We ran LC-ωPBE-D3(BJ)/SMD//B3LYP-D4 on HF-assisted hydrolysis of the B-O bond in B(OH)2-OSi(OH)3 (a borosilicate glass cluster model) in aqueous solution (associative attack at 1 molar etchant, with 3 more water molecules included explicitly) (remark: this method missed its lab check) and found that its ΔG‡(25 °C, largest rise from reactants or any earlier minimum) is 56.6 kJ/mol and its common logarithm of the transition-state theory (TST) rate per bond per second in 1 molar etchant at 25 °C is 2.9.

When TaNF3_ad + H_ad → TaNF2_ad + HF_ad on TaN(10-11) (ε phase, N-terminated) is calculated with harmonic transition-state theory on r2SCAN+rVV10//rev-vdW-DF2 (remark: the same calculation in rev-vdW-DF2 missed its lab check on barriers; freeing the products takes more than this barrier; probably too high; only an estimate, as no saddle converged; a reactant or product has no intact minimum), the common logarithm of the rate constant of the forward reaction in s⁻¹ per site, at 200 °C and unit coverages is -13.4, the common logarithm of the rate constant of the forward reaction in s⁻¹ per site, at 300 °C and unit coverages is -8.5 and the common logarithm of the rate constant of the forward reaction in s⁻¹ per site, at 400 °C and unit coverages is -5.1.

When an O atom (bonded to 2 In and 1 Zn; 3.64 Å from the defect) at an O vacancy holding one H (charge +1; as H on metal; the missing O was bonded to 3 In and 1 Ga; nearest metals In at 1.9 Å, In at 2.1 Å, Ga at 2.4 Å, In at 2.4 Å and Ga at 3.3 Å) in InGaZnO4 (amorphous) is calculated with DFT-r2SCAN (remark: such values missed their lab check; a learned potential made the glass; includes a lasting rearrangement of the glass), the NQCC C_Q for ¹⁷O is 4.75 MHz and the asymmetry parameter η of the electric field gradient tensor is 0.55.

We ran r2SCAN + SOC + Boltzmann transport with a constant relaxation time on AuYSi (space group P6_3/mmc, hexagonal) (relaxed using the r2SCAN functional) (remark: the same calculation in r2SCAN missed its lab check on Hall coefficients for a constant mean free path; the mean Hall coefficient's sign depends on the scattering that is assumed) and found that its ordinary Hall effect (OHE) coefficient in a weak a-axis magnetic field at 295 K (negative for electrons) is 0.711 ×10⁻¹⁰ m³/C, its ordinary weak-field Hall coefficient at 295 K with the field along the c axis (negative for electron-like carriers) is 16.0 ×10⁻¹⁰ m³/C and its low-field ordinary Hall constant at 295 K, averaged over field directions (positive if hole-like) is 5.82 ×10⁻¹⁰ m³/C.

We ran DFT-HSE06 on the H interstitial near the interface between HfO2/SiO2 and Si0.5Ge0.5(001) strained to Si (3.0 Å into the amorphous SiO2 from interface 2, the first interface of SiO2 with HfO2, bonded to 1 O at charge +1, bonded to 1 Si at charge -1) (remark: one site in one model; shallow levels aren't counted) and found that its stable charge from the valence band maximum to the conduction band minimum of Si0.5Ge0.5 is -1 e.

We ran DFT-HSE06 on polar orthorhombic (Pca21) HfO2 with In on 12.5% of the cation sites and Nb on 12.5% of the cation sites (stress-free, one quasi-random Hf24In4Nb4O64 cell, single domain, axis 1 the long one and 3 along the polarization as counted from fluorite) (remark: not checked against measurements) and found that its elastic stiffness constant C44 is 90 GPa, its elastic stiffness constant C55 is 72 GPa and its elastic stiffness constant C66 is 116 GPa.

When SiGe (F-43m) with B on 3.12% of the Ge sites (7.3×10²⁰ cm⁻³) (ordered alloy, periodic array of neutral dopants, at the undoped r2SCAN lattice, no spin-orbit coupling) is calculated with DFT-r2SCAN (remark: not checked against measurements), the energy of the L-point electron valley measured from the conduction-band edge, without doping is 0.421 eV and the doping shift ΔE_L − ΔE_c of the CB valley at L relative to the band edge is -0.014 eV.

When Si3H8 on Si-terminated TaSi2(10-12) with 6.5 I atoms per nm² preadsorbed (simulation cell of 1.53 nm² in the surface plane) is calculated with rev-vdW-DF2 (remark: this method missed its lab check on clean surfaces; the surface itself rearranges; an adsorbed state may be short-lived; it may split as it lands; the search may have missed a lower arrangement of the layer), the chemisorption or physisorption energy (negative if bound) is -0.47 eV.